formula & space group & system & method & remark & result \\
\hline
Ge$_5$STe$_4$ & No. 8 & - & DFT-LDA & - & effective mass of electrons 0.23 m_0 \\
3R-WS$_2$ & No. 160 & atomically thin sheet, 3-layer stack & DFT-LDA & doubtful & conduction band minimum below the vacuum level 4.27 eV \\